Calculations on the (0001) surface plane of α-quartz GeO$_2$ [P3$_2$21] (5.8 Å thick film) with HSE06 yield an IP of 9.4 eV. With PBEsol, we obtain for trigonal Co$_4$Ag$_5$Sn$_3$ [P3m1] a DOS within ~0.4 eV of E$_F$ of 0.789 states/eV per atom, a spin polarization near E$_F$ of -46.04 % and a largest local magnetic moment (spin contribution) of 1.710 μB.